DFT results

Q: What does DFT-PBEsol give for Tl₂GeI₄ [I4/mmm]?
A: The formation energy per atom is -0.60 eV atom⁻¹.

Q: What does WC give for NaNi₂AlSe₄ [I4̄2m] (remark: doubtful: it includes the strain energy of another functional's geometry)?
A: The formation energy per atom is -0.49 eV atom⁻¹.